Simulation summary

Q: What does DLPNO-CCSD(T)/CBS//B3LYP-D4 plus ωB97M-V/SMD solvation give for the Si–H bond-breaking reaction of SiHF₂-H with water in the aqueous phase (associative reaction in pure water with 3 more waters included explicitly) (remark: this method missed its lab check; the change with temperature is unreliable)?
A: The log10(k_Eyring/s⁻¹) per bond at 80 °C in pure water is 0.4 and the log10(k_Eyring/s⁻¹) per bond at 160 °C in pure water is 1.4.

Task: estimate the CCSD(T)//ωB97X-D3(BJ) result for the gas-phase dissociative electron attachment e⁻ + CH2(SiMe3)2 → (CH3)3SiCH2Si(CH2)(CH3)2 + H⁻ (parent molecule: bis(trimethylsilyl)methane) (remark: not checked against measurements).
Answer: thermochemical reaction threshold ΔE(0 K) 3.57 eV

Q: What does RPBE give for Cᵢ in Ru-Al compound Ru₂Al₃ (I4/mmm) (remark: not checked against measurements)?
A: The relative formation energy of C (most stable site = 0) under extreme Ru-rich conditions, at which a native defect forms at no energy cost is 0.66 eV, the relative formation energy of C (most stable site = 0) under extreme Al-rich conditions, at which a native defect forms at no energy cost is 0.00 eV and the relative formation energy of C (most stable site = 0) at chemical potentials midway between the two limits is 0.00 eV.

Q: What does PBEsol give for a rutile TiO₂ supercell (8 formula units) with 1 V substituting for Ti and 1 N for O (most stable configuration found, cell and ions fully relaxed, Cm symmetry, ideal rutile axes (a ≤ b)) (remark: not checked against measurements)?
A: The a is 4.604 Å, the b is 4.604 Å, the c lattice parameter is 2.934 Å, the V per formula unit is 31.10 Å³ and the largest deviation of α, β or γ from 90° is 0.8 degrees.

Q: What does ωB97M-V//PBE0-D3(BJ) give for the gas-phase reaction VF4 + H2O → VF3(OH) + HF (remark: not checked against measurements; the saddle lies below the separated products; the barrier from the reactants' complex may be much higher)?
A: The ΔH‡ (298 K), one step, relative to separated reactants is 20.8 kJ/mol, the ΔG^‡ at 298 K, 1 bar for one step, referenced to isolated reactants is 66 kJ/mol, the ΔG^‡ at 500 K, 1 bar for one step, referenced to isolated reactants is 96 kJ/mol and the ΔG^‡ at 700 K, 1 bar for one step, referenced to isolated reactants is 126 kJ/mol.

Q: What does PBE0-D3(BJ)//ωB97X-D3(BJ) give for gaseous W(O)Me⁻ (triplet, anion of: methyloxotungsten) (remark: the singlet is spin-contaminated, so the true gap is probably about twice this)?
A: The singlet–triplet electronic energy gap (ES − ET) is 0.25 eV.

Q: What does RPBE//rev-vdW-DF2 give for the reaction CHCHCCHC* → CCHCCHC* + H* on Ni(111)?
A: The ETS − EIS, with the adsorbed reactant as initial state is 0.84 eV.

Task: estimate the B2GP-PLYP-D3(BJ)//ωB97X-D3(BJ) result for the dissociation of AsClBr₂ into AsClBr and Br in the gas phase (remark: not checked against measurements).
Answer: dissociation energy at 0 K 2.54 eV

Task: estimate the HSE06 result for Ti_{Si} in Si₂N₂O (Cmc2₁) (charge -2, spin 1, about C1 symmetry, nucleus: Si with 3 N at 1.64 to 1.75 Å and 1 O at 1.65 Å, 3.13 Å from the atom with the most spin) (remark: this charge is never the stable one; the ground state is unsure; the isotropic part lacks core polarization).
Answer: weakest principal silicon-29 hyperfine coupling -15.1 MHz, intermediate-magnitude principal value of the ²⁹Si hyperfine tensor -16.2 MHz and ²⁹Si A-tensor eigenvalue of greatest magnitude -17.2 MHz

Task: estimate the r2SCAN result for an O atom (bonded to 2 In and 2 Ga; 3.32 Å from the defect) at interstitial H (charge -1; as H on metal; nearest metals Ga at 1.6 Å, In at 2.0 Å, Ga at 2.9 Å, Ga at 3.1 Å and Ga at 3.1 Å) in low-density a-InGaZnO₄ model with ρ = 5.24 g·cm⁻³ (remark: such values missed their lab check; a learned potential made the glass; usually not the lowest form at this charge).
Answer: ¹⁷O quadrupole coupling C_Q (eQV_zz/h) -2.95 MHz and η (EFG) 0.38

Task: estimate the r2SCAN result for wurtzite GaN with Sc on 41.7% of the cation sites ((0001) film at 0% biaxial strain, one quasi-random Ga28Sc20N48 cell, uniform polarization reversal through the layered hexagonal structure) (remark: the same calculation in r2SCAN+rVV10 missed its lab check; real films switch at far lower fields).
Answer: intrinsic coercive field from the maximum slope of the switching path, forward 21.6 MV/cm and Ec,int from the path's maximum slope, backward direction 21.5 MV/cm

Q: What does r2SCAN ΔSCF give for an In atom (with a share of the trapped electrons; neighbours O at 2.15, 2.18, 2.21, 2.22 and 2.25 Å; nearest metal In at 2.89 Å; 2.55 Å from the defect) at interstitial H (charge -1; as a hydroxyl; nearest metals Zn at 2.3 Å, Zn at 2.5 Å, In at 2.5 Å, In at 2.8 Å and Ga at 3.0 Å) in amorphous InGaZnO_x (In/Ga/Zn molar ratio 3/1/1) (remark: not checked against measurements; a learned potential made the glass; metals trap two of the electrons, and in HSE06 such forms are almost never as stable as charge +1; includes a lasting rearrangement of the glass; without the cell's charged background, about 0.2 eV higher per unit of positive charge)?
A: The In 3d core-level binding energy shift relative to the In average in the defect-free film is -0.06 eV.

Task: estimate the r2SCAN result for Al (Fm3̄m) ([112̄] shear on (111) at fixed hydrostatic p = 8 GPa, other σij relaxed, σ and ε taken with respect to the unsheared state at p).
Answer: strain enthalpy at 1.4% shear strain 0.5 meV atom⁻¹, strain enthalpy at 3.5% shear strain 3.1 meV atom⁻¹, strain enthalpy at 7% shear strain 11.8 meV atom⁻¹, strain enthalpy at 10.5% shear strain 24.8 meV atom⁻¹ and strain enthalpy at 14% shear strain 40.1 meV atom⁻¹

Q: What does B2GP-PLYP-D3(BJ)//ωB97X-D3(BJ) give for the electron-attachment-induced fragmentation of vapor-phase TaF₂Cl₃ into TaFCl₃⁻ and neutral F (remark: not checked against measurements)?
A: The thermochemical reaction threshold ΔE(0 K) is 3.77 eV.

Task: estimate the HSE06 on r2SCAN geometries result for a Ga atom (bonded to 4 O; 3.87 Å from the defect) at an O vacancy (charge 0; the missing O was bonded to 1 In, 1 Ga and 1 Zn; nearest metals Zn at 1.7 Å, In at 2.0 Å, Ga at 2.6 Å, Zn at 3.2 Å and Ga at 3.6 Å) in amorphous InGaZnO_x (In/Ga/Zn molar ratio 1/3/2) (remark: such values missed their lab check; a learned potential made the glass; the sign means little, as η is near 1).
Answer: ⁷¹Ga quadrupolar coupling constant C_Q 9.2 MHz

Q: What does r2SCAN+rVV10 give for polar orthorhombic (Pca21) Hf₀.₅Zr₀.₅O₂ with Y on 6.25% of the cation sites and compensating vacancies on 1.56% of the O sites (ε = +2% (biaxial), (001) film, Hf₁₅Zr₁₅Y₂O₆₃ SQS supercell, uniform P reversal, spacer and polar layers trading places)?
A: The saddle-point volume per cation site is 35.09 Å³ and the theoretical band gap (at the transition state) is 3.80 eV.